First-principles data

harmonic transition-state theory on rev-vdW-DF2 gives H2O(ads) → OH(ads) + H(ads) on Mo(110) at a (CH3)3CN precoverage of 2.9 nm⁻² (surface cell area 1.75 nm²) (remark: this method missed its lab check on clean surfaces' barriers) a log10 of the forward rate coefficient in s⁻¹ at 200 °C of 10.8, a log10 of the forward rate coefficient in s⁻¹ at 300 °C of 11.1, a log10 of the forward rate coefficient in s⁻¹ at 400 °C of 11.3 and a common logarithm of the rate constant of the back reaction in s⁻¹ per site, at 300 °C and unit coverages of -2.7.

harmonic transition-state theory on rev-vdW-DF2 predicts that the reaction Hf(N(CH3)2)2CpN* + H* → Hf(N(CH3)2)CpN* + HN(CH3)2* on Hf/N-terminated HfN(100) (remark: this method missed its lab check on barriers; a much lower path may exist) has a log10 of the forward rate constant in s⁻¹ at 200 °C, per site at unit coverages of -7.5, a log10 of the forward rate constant in s⁻¹ at 300 °C, per site at unit coverages of -3.8, a log10 of the forward rate constant in s⁻¹ at 400 °C, per site at unit coverages of -1.2 and a common logarithm of the rate constant of the back reaction in s⁻¹ per site, at 300 °C and unit coverages of -1.9.

harmonic transition-state theory on r²SCAN+rVV10//rev-vdW-DF2 gives CpRu(CO)2Et* → CpRu(CO)2(CHCH3)* + H* on Ru(10-15) with 8.9 CO per nm² preadsorbed (surface cell area 1.69 nm²) (remark: the same calculation in rev-vdW-DF2 missed its lab check on clean surfaces' barriers; may be too fast, as any rise to the separated fragments isn't counted) a log10 of the forward rate coefficient in s⁻¹ at 200 °C of 13.0, a log10 of the forward rate coefficient in s⁻¹ at 300 °C of 13.1 and a log10 of the forward rate coefficient in s⁻¹ at 400 °C of 13.1.

harmonic transition-state theory on RPBE//rev-vdW-DF2 predicts that CH3CH2CH2(ads) → CH3CH2CH(ads) + H(ads) on the Ir(100) surface has a log10 of the forward rate coefficient in s⁻¹ at 200 °C of 11.7, a log10 of the forward rate coefficient in s⁻¹ at 300 °C of 12.0, a log10 of the forward rate coefficient in s⁻¹ at 400 °C of 12.1 and a common logarithm of the rate constant of the back reaction in s⁻¹ per site, at 300 °C and unit coverages of 7.9.

harmonic transition-state theory on rev-vdW-DF2 predicts that the reaction AlH3(N(CH3)3)* → AlH3* + N(CH3)3* on Al-terminated Al3Ta(110) precovered with 15.1 F per nm² (surface cell area 1.4 nm²) (remark: this method missed its lab check on clean surfaces' barriers; the surface itself rearranges; the layer rearranges into a lower form than its reference; an adsorbed state may be short-lived; the layer has a lower arrangement that the search missed; counts from the reactant's rearranged layer; the top may be too high, as its layer is in a higher form than the reactant's; the search may have missed a lower arrangement of the layer; may include a further rebuilding of the surface; only an estimate, as no saddle converged; may be too fast, as any rise to the separated fragments isn't counted) has a log10 of the forward rate coefficient in s⁻¹ at 200 °C of 7.6, a log10 of the forward rate coefficient in s⁻¹ at 300 °C of 8.8 and a log10 of the forward rate coefficient in s⁻¹ at 400 °C of 9.6.

harmonic transition-state theory on RPBE//rev-vdW-DF2 gives the dissociation of adsorbed Al(CH3CH(CH2)CH3)3Br into adsorbed Al(CH3CH(CH2)CH3)3 and adsorbed Br on Al-terminated D0₂₃-ZrAl3(110) (remark: no saddle was found on the path; a reactant or product has no intact minimum) a log10 of the forward rate coefficient in s⁻¹ at 200 °C of 13.0, a log10 of the forward rate coefficient in s⁻¹ at 300 °C of 13.1 and a log10 of the forward rate coefficient in s⁻¹ at 400 °C of 13.1.

harmonic transition-state theory on RPBE//rev-vdW-DF2 predicts that the reaction Al(N(CH3)2)2(Me-amd)* → Al(N(CH3)2)2* + Me-amd* on Al/Cu-terminated η2-CuAl(001) (axes b < c < a) (Me-amd: N,N'-dimethylacetamidinate) (remark: the barrier may be too low, as DFT didn't follow the whole path) has a log10 of the forward rate coefficient in s⁻¹ at 200 °C of 6.2, a log10 of the forward rate coefficient in s⁻¹ at 300 °C of 7.7, a log10 of the forward rate coefficient in s⁻¹ at 400 °C of 8.7, a common logarithm of the rate constant of the back reaction in s⁻¹ per site, at 300 °C and unit coverages of 0.8 and a log10 of the probability of reaction per surface impingement from the gas at 300 °C of -8.4.

harmonic transition-state theory on optB88-vdW//rev-vdW-DF2 gives the loss of one CH3CH(CH2)CH3 ligand from Al(CH3CH(CH2)CH3)2F* to form Al(CH3CH(CH2)CH3)F* and CH3CH(CH2)CH3* on aluminum-terminated Ni2Al3(10-11) (remark: the same calculation in rev-vdW-DF2 missed its lab check on barriers) a log10 of the forward rate coefficient in s⁻¹ at 200 °C of 5.9, a log10 of the forward rate coefficient in s⁻¹ at 300 °C of 7.0, a log10 of the forward rate coefficient in s⁻¹ at 400 °C of 7.8, a common logarithm of the rate constant of the back reaction in s⁻¹ per site, at 300 °C and unit coverages of 5.6 and a log10 of the probability of reaction per surface impingement from the gas at 300 °C of 0.0.

harmonic transition-state theory on optB88-vdW//rev-vdW-DF2 gives the reaction SiH3N(CH3)2* → N(CH3)2* + SiH3* on Si-terminated CoSi2(111) precovered with 3.4 acac per nm² (1.49 nm² cell, acac: acetylacetonate) (remark: the same calculation in rev-vdW-DF2 missed its lab check on clean surfaces' barriers; the surface itself rearranges; the layer rearranges into a lower form than its reference; an adsorbed state may be short-lived; it may split as it lands; the layer has a lower arrangement that the search missed; counts from the reactant's rearranged layer; the top may be too high, as its layer is in a higher form than the reactant's; may be too fast, as any rise to the separated fragments isn't counted) a log10 of the forward rate coefficient in s⁻¹ at 200 °C of -9.0, a log10 of the forward rate coefficient in s⁻¹ at 300 °C of -5.9 and a log10 of the forward rate coefficient in s⁻¹ at 400 °C of -3.6.

harmonic transition-state theory on r²SCAN+rVV10//rev-vdW-DF2 predicts that the reaction Al(iPr-amd)(C2H5)* → Al(iPr-amd)* + C2H5* on Al/Cu-terminated θ-CuAl2(101) (iPr-amd: N,N'-diisopropylacetamidinate) (remark: the same calculation in rev-vdW-DF2 missed its lab check on barriers) has a log10 of the forward rate coefficient in s⁻¹ at 200 °C of 3.4, a log10 of the forward rate coefficient in s⁻¹ at 300 °C of 5.2, a log10 of the forward rate coefficient in s⁻¹ at 400 °C of 6.4 and a common logarithm of the rate constant of the back reaction in s⁻¹ per site, at 300 °C and unit coverages of 7.3.

harmonic transition-state theory on RPBE//rev-vdW-DF2 gives the reaction tmeda* → CH3N(CH2)CH2CH2N(CH3)CH3* + H* on Al-terminated NiAl(100) (tmeda: tetramethylethylenediamine) a log10 of the forward rate coefficient in s⁻¹ at 200 °C of 0.7, a log10 of the forward rate coefficient in s⁻¹ at 300 °C of 2.8, a log10 of the forward rate coefficient in s⁻¹ at 400 °C of 4.4, a common logarithm of the rate constant of the back reaction in s⁻¹ per site, at 300 °C and unit coverages of -3.1 and a log10 of the probability of reaction per surface impingement from the gas at 300 °C of -15.9.

harmonic transition-state theory on optB88-vdW//rev-vdW-DF2 gives the reaction RhCl(CO)2* → RhCl(CO)* + CO* on Rh(111) precovered with 5.0 C2H5 per nm² (1.01 nm² cell) (remark: the same calculation in rev-vdW-DF2 missed its lab check on clean surfaces' barriers; the layer rearranges into a higher form than its reference, and a lower one may exist; the saddle has no imaginary mode on a rigid slab; may be too fast, as any rise to the separated fragments isn't counted) a log10 of the forward rate coefficient in s⁻¹ at 200 °C of 11.9, a log10 of the forward rate coefficient in s⁻¹ at 300 °C of 12.0 and a log10 of the forward rate coefficient in s⁻¹ at 400 °C of 12.0.